Computed values

At the RPBE + Boltzmann transport level, hexagonal LaCu$_2$ (P6/mmm) (remark: the same calculation in r2SCAN missed its lab check) shows a phonon-limited resistivity at 673 K (along a) of 38.8 μΩ cm, a phonon-limited resistivity at 673 K (along c) of 66.2 μΩ cm and a phonon-limited resistivity at 673 K (averaged over directions) of 45.0 μΩ cm.
At the r²SCAN + Boltzmann transport level, Ta3Be2 (P4/mbm) (remark: this method missed its lab check; the phonons aren't converged; the mean free path is too short for Boltzmann transport to be reliable) shows a phonon-limited resistivity at 673 K (along a) of 89.2 μΩ cm, a phonon-limited resistivity at 673 K (along c) of 49.9 μΩ cm and a phonon-limited resistivity at 673 K (averaged over directions) of 70.6 μΩ cm.
At the PBEsol + Boltzmann transport level, γ-TiAl (P4/mmm) (remark: the same calculation in r2SCAN missed its lab check) shows a phonon-limited resistivity at 673 K (along a) of 39.2 μΩ cm, a phonon-limited resistivity at 673 K (along c) of 67.5 μΩ cm and a phonon-limited resistivity at 673 K (averaged over directions) of 45.5 μΩ cm.
According to RPBE + Boltzmann transport, orthorhombic ScGe (Cmcm) (remark: the same calculation in r2SCAN missed its lab check) has a phonon-limited resistivity at 673 K (along a) of 155 μΩ cm, a phonon-limited resistivity at 673 K (along b) of 85.1 μΩ cm, a phonon-limited resistivity at 673 K (along c) of 28.3 μΩ cm and a phonon-limited resistivity at 673 K (averaged over directions) of 56.0 μΩ cm.
According to PBEsol + Boltzmann transport, CrB-type ScSi (remark: the same calculation in r2SCAN missed its lab check) has a phonon-limited resistivity at 673 K (along a) of 111 μΩ cm, a phonon-limited resistivity at 673 K (along b) of 71.4 μΩ cm, a phonon-limited resistivity at 673 K (along c) of 21.2 μΩ cm and a phonon-limited resistivity at 673 K (averaged over directions) of 42.7 μΩ cm.
At the PBEsol + Boltzmann transport level, rhombohedral Y$_2$Rh$_3$Ge (R-3m) (remark: the same calculation in r2SCAN missed its lab check) shows a phonon-limited resistivity at 673 K (along a) of 89.4 μΩ cm, a phonon-limited resistivity at 673 K (along c) of 35.3 μΩ cm and a phonon-limited resistivity at 673 K (averaged over directions) of 59.1 μΩ cm.
At the PBEsol + Boltzmann transport level, α-ThSi2-type LaSi$_2$ (remark: the same calculation in r2SCAN missed its lab check) shows a phonon-limited resistivity at 673 K (along a) of 49.9 μΩ cm, a phonon-limited resistivity at 673 K (along c) of 46.3 μΩ cm and a phonon-limited resistivity at 673 K (averaged over directions) of 48.7 μΩ cm.
At the RPBE + Boltzmann transport level, NiAs-type PtBi (P63/mmc) (remark: the same calculation in r2SCAN missed its lab check) shows a phonon-limited resistivity at 673 K (along a) of 25.8 μΩ cm, a phonon-limited resistivity at 673 K (along c) of 38.1 μΩ cm and a phonon-limited resistivity at 673 K (averaged over directions) of 28.9 μΩ cm.
At the r²SCAN + Boltzmann transport level, Ti$_2$SnC MAX phase (P6$_3$/mmc) (remark: this method missed its lab check) shows a phonon-limited resistivity at 673 K (along a) of 28.9 μΩ cm, a phonon-limited resistivity at 673 K (along c) of 72.0 μΩ cm and a phonon-limited resistivity at 673 K (averaged over directions) of 36.1 μΩ cm.
According to r²SCAN with spin–orbit coupling + Boltzmann transport, orthorhombic Mo$_2$CoB$_2$ (Immm) (remark: the same calculation in r2SCAN missed its lab check) has a phonon-limited resistivity at 673 K (along a) of 56.3 μΩ cm, a phonon-limited resistivity at 673 K (along b) of 41.3 μΩ cm, a phonon-limited resistivity at 673 K (along c) of 72.0 μΩ cm and a phonon-limited resistivity at 673 K (averaged over directions) of 53.7 μΩ cm.
At the r²SCAN + Boltzmann transport level, orthorhombic V$_2$B$_3$ (Cmcm) (remark: this method missed its lab check) shows a phonon-limited resistivity at 673 K (along a) of 37.2 μΩ cm, a phonon-limited resistivity at 673 K (along b) of 46.5 μΩ cm, a phonon-limited resistivity at 673 K (along c) of 30.4 μΩ cm and a phonon-limited resistivity at 673 K (averaged over directions) of 36.9 μΩ cm.
At the RPBE + Boltzmann transport level, tetragonal Al$_4$Ca (I4/mmm) (remark: the same calculation in r2SCAN missed its lab check) shows a phonon-limited resistivity at 673 K (along a) of 45.4 μΩ cm, a phonon-limited resistivity at 673 K (along c) of 121 μΩ cm and a phonon-limited resistivity at 673 K (averaged over directions) of 57.3 μΩ cm.
According to PBEsol + Boltzmann transport, tetragonal LuNi$_2$Ge$_2$ (I4/mmm) (remark: the same calculation in r2SCAN missed its lab check) has a phonon-limited resistivity at 673 K (along a) of 66.4 μΩ cm, a phonon-limited resistivity at 673 K (along c) of 33.8 μΩ cm and a phonon-limited resistivity at 673 K (averaged over directions) of 50.2 μΩ cm.
According to PBEsol + Boltzmann transport, orthorhombic RuSb (Pnma) (remark: the same calculation in r2SCAN missed its lab check; the mean free path is too short for Boltzmann transport to be reliable) has a phonon-limited resistivity at 673 K (along a) of 229 μΩ cm, a phonon-limited resistivity at 673 K (along b) of 71.3 μΩ cm, a phonon-limited resistivity at 673 K (along c) of 159 μΩ cm and a phonon-limited resistivity at 673 K (averaged over directions) of 122 μΩ cm.
At the r²SCAN with spin–orbit coupling + Boltzmann transport level, hexagonal LuRh$_3$B$_2$ (P6/mmm) (remark: the same calculation in r2SCAN missed its lab check; the mean free path is too short for Boltzmann transport to be reliable) shows a phonon-limited resistivity at 673 K (along a) of 223 μΩ cm, a phonon-limited resistivity at 673 K (along c) of 39.3 μΩ cm and a phonon-limited resistivity at 673 K (averaged over directions) of 87.2 μΩ cm.
At the PBEsol + Boltzmann transport level, Ru2B3 (P63/mmc) (remark: the same calculation in r2SCAN missed its lab check) shows a phonon-limited resistivity at 673 K (along a) of 12.0 μΩ cm, a phonon-limited resistivity at 673 K (along c) of 23.7 μΩ cm and a phonon-limited resistivity at 673 K (averaged over directions) of 14.4 μΩ cm.
According to RPBE + Boltzmann transport, D022 Al$_3$V (D022 structure) (remark: the same calculation in r2SCAN missed its lab check) has a phonon-limited resistivity at 673 K (along a) of 91.2 μΩ cm, a phonon-limited resistivity at 673 K (along c) of 50.4 μΩ cm and a phonon-limited resistivity at 673 K (averaged over directions) of 71.8 μΩ cm.
According to r²SCAN with spin–orbit coupling + Boltzmann transport, MgPd5P (P4/mmm) (remark: the same calculation in r2SCAN missed its lab check) has a phonon-limited resistivity at 673 K (along a) of 30.7 μΩ cm, a phonon-limited resistivity at 673 K (along c) of 21.0 μΩ cm and a phonon-limited resistivity at 673 K (averaged over directions) of 26.6 μΩ cm.
According to PBEsol + Boltzmann transport, hexagonal MgB$_2$ (remark: the same calculation in r2SCAN missed its lab check; the phonons aren't converged) has a phonon-limited resistivity at 673 K (along a) of 22.0 μΩ cm, a phonon-limited resistivity at 673 K (along c) of 19.9 μΩ cm and a phonon-limited resistivity at 673 K (averaged over directions) of 21.2 μΩ cm.
According to PBEsol + Boltzmann transport, RhSi (Pnma) (remark: the same calculation in r2SCAN missed its lab check) has a phonon-limited resistivity at 673 K (along a) of 568 μΩ cm, a phonon-limited resistivity at 673 K (along b) of 69.0 μΩ cm, a phonon-limited resistivity at 673 K (along c) of 164 μΩ cm and a phonon-limited resistivity at 673 K (averaged over directions) of 134 μΩ cm.
At the PBEsol + Boltzmann transport level, C49 HfSi2 (Cmcm) (remark: the same calculation in r2SCAN missed its lab check) shows a phonon-limited resistivity at 673 K (along a) of 33.4 μΩ cm, a phonon-limited resistivity at 673 K (along b) of 84.7 μΩ cm, a phonon-limited resistivity at 673 K (along c) of 28.4 μΩ cm and a phonon-limited resistivity at 673 K (averaged over directions) of 39.0 μΩ cm.
According to RPBE + Boltzmann transport, Ni2In3 (P-3m1) (remark: the same calculation in r2SCAN missed its lab check) has a phonon-limited resistivity at 673 K (along a) of 19.3 μΩ cm, a phonon-limited resistivity at 673 K (along c) of 28.9 μΩ cm and a phonon-limited resistivity at 673 K (averaged over directions) of 21.7 μΩ cm.
At the r²SCAN + Boltzmann transport level, D022 NbPd$_3$ (I4/mmm) (remark: this method missed its lab check) shows a phonon-limited resistivity at 673 K (along a) of 25.8 μΩ cm, a phonon-limited resistivity at 673 K (along c) of 46.7 μΩ cm and a phonon-limited resistivity at 673 K (averaged over directions) of 30.3 μΩ cm.
At the RPBE + Boltzmann transport level, hexagonal BaAg$_5$ (P6/mmm) (remark: the same calculation in r2SCAN missed its lab check) shows a phonon-limited resistivity at 673 K (along a) of 72.4 μΩ cm, a phonon-limited resistivity at 673 K (along c) of 23.6 μΩ cm and a phonon-limited resistivity at 673 K (averaged over directions) of 42.9 μΩ cm.